Calculated properties

[hybrid DFT (HSE06)] Sn on Ga's site in free-standing monolayer GaS (remark: not checked against measurements): formation energy when neutral (from α-Sn and solid Ga) = 2.16 eV
[rev-vdW-DF2] N2 adsorbed on Ir(211) (remark: this method missed its lab check on binding energies): free energy of adsorption with harmonic vibrational contributions at 200 °C and 10 Pa = 0.11 eV, free energy of adsorption with harmonic vibrational contributions at 300 °C and 10 Pa = 0.33 eV, free energy of adsorption with harmonic vibrational contributions at 400 °C and 10 Pa = 0.55 eV
[detailed balance with unit sticking on r2SCAN+rVV10//rev-vdW-DF2] H2 adsorbed on Si-terminated t-MoSi2(112) (remark: the same calculation in rev-vdW-DF2 missed its lab check on binding energies): desorption rate constant at 200 °C, log10(k/s⁻¹) = 11.5, desorption rate constant at 300 °C, log10(k/s⁻¹) = 11.5, desorption rate constant at 400 °C, log10(k/s⁻¹) = 11.4
[DFT (LDA)] antipolar orthorhombic (Pbca) HfO2 with Zr on 50% of the cation sites, with the dopants filling adjacent cation planes in turn, normal to the polar phase's a axis, no external stress, supercell composition Hf16Zr16O64 (remark: not checked against measurements): energy difference from the polar Pca2_1 phase, E − E(Pca2_1) = -16.1 meV per formula unit
[transition-state theory on r2SCAN+rVV10] clean (110) facet of Mo, bis(ethylbenzene)molybdenum adsorbed on a full inhibitor layer of acetic acid (bound by AcOH → C2H3O* + O* + ½ H2; 3.9 per nm²), lateral cell area: 1.54 nm² (remark: not checked against measurements; with estimated vibrations): Arrhenius desorption activation energy of the intact molecule at 250 °C = 1.16 eV, log10 of the attempt frequency for molecular desorption in s⁻¹ at 250 °C = 18.4, lg(k_des/s⁻¹), molecular desorption, T = 150 °C = 4.6, lg(k_des/s⁻¹), molecular desorption, T = 250 °C = 7.3, lg(k_des/s⁻¹), molecular desorption, T = 350 °C = 9.0
[ωB97M-V//ωB97X-D3(BJ)] the gas-phase ligand exchange Pt(MeCp)(CH3)3 + Al(CH3)2Cl → Pt(MeCp)(CH3)2Cl + Al(CH3)3 (remark: not checked against measurements): TS enthalpy at 298 K relative to separated reactants (singlet pathway, step 1 of 2) = 55.5 kJ/mol
[DFT (r2SCAN)] CoSi in No. 198, free-standing (100) slab, 0.44 nm thick,, 8 layers of atoms, each face ending in cobalt and silicon, cut 0.87 Å above the Co/Si layer beneath (remark: the relaxation wasn't fully converged; magnetic here, unlike the bulk, perhaps spuriously; functionals differ widely on its moments): maximum atomic magnetic moment = 0.90 Bohr magnetons, algebraically smallest magnetic moment on any atom (largest moment defined as positive) = -0.05 Bohr magnetons, sum of local magnetic moments per 8-atom cell = 1.62 Bohr magnetons
[HSE06 on r2SCAN geometries] amorphous Ga-Zn oxide (Ga:Zn = 1:1), Zn atom (neighbours O at 1.91, 1.91 and 1.93 Å; nearest metal Zn at 2.91 Å; 2.23 Å from the defect) at an O vacancy (charge +1; the missing O was bonded to 2 Ga and 1 Zn; nearest metals Ga at 1.8 Å, Zn at 2.2 Å, Ga at 2.9 Å, Zn at 2.9 Å and Ga at 3.2 Å) (remark: a learned potential made the glass; this form is never the stable one in HSE06): s contribution to the local spin moment in the PAW sphere = 0.008 electrons, p component of the local spin magnetization in the PAW sphere = 0.013 electrons, d-orbital spin population in the atom's PAW sphere = 0.009 electrons
[ωB97M-V//ωB97X-D3(BJ)] gas-phase protolysis Pt(CH3)2(cod) + HI → Pt(CH3)(cod)I + CH4, cod: 1,5-cyclooctadiene (remark: this method missed its lab check on transition metals' reaction enthalpies): H(products) − H(reactants) at 298 K = -153.3 kJ/mol, ΔG_rxn (100 °C, 1 bar) = -150.9 kJ/mol, ΔG_rxn (200 °C, 1 bar) = -149.7 kJ/mol, ΔG_rxn (300 °C, 1 bar) = -148.2 kJ/mol, ΔG_rxn (400 °C, 1 bar) = -146.5 kJ/mol
[HSE06 on r2SCAN+rVV10 geometries] zinc blende Al0.75Sc0.25N with O on 12.5% of the anion sites and compensating vacancies on 4.17% of the cation sites, stress-free, one quasi-random Al34Sc12N42O6 cell (remark: not checked against measurements): ΔE relative to wurtzite = 117.1 meV per formula unit
[TASK on r2SCAN geometries] Si (Fd-3m) doped with 1.85 at.% substitutional Ga (9.2×10²⁰ cm⁻³), periodically repeated neutral dopants, lattice constants fixed at the undoped r2SCAN values, no SOC (remark: the same calculation in HSE06 missed its lab check): m*_opt (holes) = 0.341 m_0, bare plasma energy = 1.93 eV
[DFT (r2SCAN)] TiN(001)/amorphous ZrO2/TiN(001) with an excess of 5.2 O atoms nm⁻², O atom (bonded to 3 Zr at 2.02 to 2.16 Å; 3.9 Å into the amorphous ZrO2 from the electrode's outer plane) in a stack (remark: one small model of the interface): O Bader charge (ground state) = -1.27 e, occupancy gain of the atom carrying the core hole (states within about ±1 eV of E_F) = 0.00
[DD-PBE0 on HSE06 geometries] hafnon (HfO4Si), Si vacancy defect (VSi), charge -2, spin 1, about C2 symmetry, nucleus: O with 1 Si at 1.62 Å and 2 Hf at 2.25 to 2.27 Å, 2.22 Å from the atom with the most spin, mean of 2 alike (remark: this charge is never the stable one): isotropic ¹⁷O hyperfine constant A_iso = -39.6 MHz, anisotropic ¹⁷O hyperfine coupling constant b (A∥ = a + 2b) = -6.69 MHz, ¹⁷O quadrupole coupling constant = -3.89 MHz, Voronoi spin population of the atom = 0.080 electrons
[r2SCAN-D4//PBE0-D3(BJ)] gas-phase reaction Ni(Me-amd)2 → Ni(Me-amd)(CH3) + CH3NCNCH3, Me-amd: N,N'-dimethylacetamidinate (remark: not checked against measurements; a ground state's spin is unsure): 298 K enthalpy of reaction = 239.8 kJ/mol
[r2SCAN-D4//ωB97X-D3(BJ)] gas-phase electron-impact dissociative ionization CoO(OH) + e⁻ → O⁺ + Co(OH) + 2e⁻ (remark: not checked against measurements): thermodynamic threshold energy at 0 K = 18.64 eV
[r2SCAN with semicore states] InGaZnO4 (amorphous, low density, 4.75 g/cm³), Zn atom (bonded to 4 O at 1.97 to 2.03 Å), sample 4, generated by quenching, no defect introduced (remark: such values missed their lab check; a learned potential made the glass; the sign means little, as η is near 1): ⁶⁷Zn quadrupole coupling constant (C_Q) = 19.4 MHz
[DFT (r2SCAN)] amorphous In-Ga mixed oxide with a molar In-to-Ga ratio of 3:1, In atom (bonded to 6 O; to 5 O without the defect; 3.92 Å from the defect) at an O vacancy (charge 0; the missing O was bonded to 2 In and 1 Ga; nearest metals Ga at 1.6 Å, In at 2.0 Å, In at 2.6 Å, In at 2.9 Å and In at 3.7 Å) (remark: such values missed their lab check, which had only other elements; a learned potential made the glass): ¹¹⁵In NMR quadrupolar coupling parameter C_Q = 116 MHz, electric field gradient asymmetry parameter = 0.55
[DFT (r2SCAN)] monoclinic HfO2, Li–C complex (Li_i–C_O), most favourable atomic arrangement for each defect charge (remark: not checked against measurements): trap level E_t − E_v (+/0) = 1.70 eV, pressure derivative of the (+1/0) level position above the valence-band maximum = -13 meV/GPa, d[E_C − ε(+1/0)]/dP = 19 meV/GPa
[collision theory for hard spheres 5 Å across] gas-phase oxidative addition Rh(MeCp) + SiH2Cl2 → Rh(SiH2Cl)(MeCp)Cl (remark: not checked against measurements; no saddle was found, and the real rate may be far lower; needs a change of spin, so may be far slower; may be far slower at low pressure): upper bound on log10(k_∞/cm³ molecule⁻¹ s⁻¹) on the triplet surface at 100 °C = -9.6, upper bound on log10(k_∞/cm³ molecule⁻¹ s⁻¹) on the triplet surface at 200 °C = -9.5, upper bound on log10(k_∞/cm³ molecule⁻¹ s⁻¹) on the triplet surface at 300 °C = -9.5, upper bound on log10(k_∞/cm³ molecule⁻¹ s⁻¹) on the triplet surface at 400 °C = -9.4
[ωB97M-V/SMD//B3LYP-D4] the aqueous cleavage of the Si-N bond of Si(NH2)3-N(SiH3)2 (a cluster model of silicon nitride) by H2SO4, 3 further explicit waters, etchant at 1 mol/L, its parts already together, associative path (remark: this method missed its lab check; in ωB97M-V/SMD it lies below a neighboring minimum, so is no barrier from that side): ΔG(separated reactants → TS2) at 25 °C (H transfer) = -47.3 kJ/mol
[ωB97X-D3(BJ)] gaseous SnH3(SiH3)⁺, doublet, cation of: trihydrido(silyl)tin: charge on the Sn atom from Hirshfeld population analysis (HPA) = 0.59 e, Hirshfeld partial charge of each terminal H ligand at the Sn center = -0.01 e, Hirshfeld charge on SiH3 = 0.45 e, Hirshfeld spin density on Sn = 0.38, Hirshfeld spin population on each terminal H atom bonded to the central Sn = 0.03, Hirshfeld spin population of the silyl group = 0.54
[scalar-relativistic CCSD(T)] isolated system of one neutral xenon atom and one neutral thallium atom, ΔE = E_pair − ΣE_atom, lowest electronic state identified (remark: not checked against measurements; lacks spin-orbit coupling, which matters here): interatomic potential at 3.25 Å = 0.092 eV, interatomic potential at 3.5 Å = -0.004 eV
[B2GP-PLYP-D3(BJ)//ωB97X-D3(BJ)] the gas-phase ion-pair formation e⁻ + HfCl4(AsH3) → HfCl4⁻ + AsH3⁺ + e⁻ (remark: not checked against measurements): thermodynamic threshold energy at 0 K = 9.01 eV
[rev-vdW-DF2] Al(N(CH3)2)(CH3)2 fragment on the aluminum-terminated Al3Ta(110) surface (remark: some starts fell apart, so it may be short-lived): shortest aluminum-aluminum bond from adsorbate to surface = 2.63 Å, shortest adsorbate-to-substrate Al–Ta bond distance = 2.92 Å, shortest adsorbate-to-substrate C–Al bond distance = 2.24 Å, shortest adsorbate-to-substrate N–Al bond distance = 1.99 Å, longest Al-C bond length in the adsorbate = 2.18 Å, d(Al–N) in the adsorbate = 2.00 Å